DFT results

Within HSEsol, a tetragonal Mg2ScZn(110) slab (No. 99) (8.9 Å film) (remark: doubtful: it includes the strain energy of another functional's geometry) is found to have a surface energy of 1.03 J/m2.
A neutral Ge vacancy defect (Vac_Ge) in tetragonal LaZn2GaGe (No. 129) (40-atom cell, from the pure elements) was studied in PBEsol, where its formation energy equals 1.50 eV.
Within PBEsol, Fe2Ru3Co4Ni (Pm) (remark: doubtful: the cell and its end members may not have kept one structure) is found to have an alloy formation enthalpy from the P4/m parent compounds Fe5Co4Ni and Ru5Co4Ni of 65.42 meV/atom.
Within HSE06, Sb incorporated on the vanadium sublattice (Sb_V) in ilmenite-type CuVO3 (No. 148) (1 in 8) is found to have a calculated widest DOS gap near the Fermi level E_F of 1.464 eV and a calculated energy gap between occupied and unoccupied states of 1.464 eV.
an orthorhombic Ti6RuCu5(010) slab (No. 35) (13.1 Å film) was studied in PBEsol, where its density of electronic states g(E) within roughly 0.2 eV on either side of the Fermi level equals 0.841 states/eV per atom.
Bi substituting for In in In2Si2O7 (C2/m) (1 in 6) was studied in rVV10 (remark: doubtful: it includes the strain energy of another functional's geometry), where its energy of substitution equals 0.70 eV.
Within r2SCAN, Al substituting for O in SrRu2O6 (P-31m) (16.7% Al) is found to have an average distance from the dopant site to its 2 nearest neighbors of 1.807 angstrom and a change in average atomic volume of -0.037 %.
tetragonal BaPtPdIn2 (No. 129) was studied in PBEsol (remark: doubtful), where its density of electronic states g(E) within roughly 0.2 eV on either side of the Fermi level equals 0.615 states/eV per atom.
trigonal Ru4IrCo9 (No. 156) was studied in BLYP, where its density of electronic states g(E) within roughly 0.4 eV on either side of the Fermi level equals 1.107 states/eV per atom, its spin polarization near the Fermi level equals -18.46 % and its highest spin magnetic moment among all atomic sites equals 1.610 Bohr magnetons.
Within PET-OMAD-S (machine-learned potential), a tetragonal Mg2ZrTi(110) slab (No. 99) (10.5 Å film) is found to have a surface energy of 1.23 J/m2.
A neutral Ag vacancy defect (Vac_Ag) (site 2 of 3) in tetragonal Ca2Ag4Zn3Al (No. 115) (30-atom cell, from the pure elements) was studied in r2SCAN+SOC (remark: doubtful: it includes the strain energy of another functional's geometry), where its formation energy equals 0.84 eV.
Within PBEsol, Cl substituting for Te (4-fold site) in InGaSTe (Pm) (1 in 8) is found to have a lattice parameter a of 4.504 angstrom, a unit-cell edge length b of 4.012 angstrom, a unit-cell parameter c of 10.92 angstrom, an average distance from the dopant site to its 4 nearest neighbors of 2.793 angstrom and a change in average atomic volume of -4.603 %.
Re substituting for Si (site 3 of 3) in HP2-SiS2 (P21/c) (1 in 12) was studied in N12, where its total magnetization of the cell equals 1.001 Bohr magnetons and its highest spin magnetic moment among all atomic sites equals 0.562 Bohr magnetons.
Within r2SCAN+D3(BJ), a 2D slab of monoclinic BiSb3SeTe5 (No. 8) (1 layer) (remark: doubtful) is found to have a m_h* (harmonic average over directions) of 0.255 m₀.
Cd substituting for Al (12-fold site) in ZrCu4Al8 (C2/m) (1 in 16) was studied in r2SCAN, where its energy of substitution equals 0.64 eV.
Within r2SCAN+D3(BJ)-ATM, a neutral Bi vacancy defect (Vac_Bi) (site 1 of 3) in monoclinic Y4SbBi3 (No. 13) (32-atom cell, from the pure elements) is found to have a formation energy of 3.29 eV.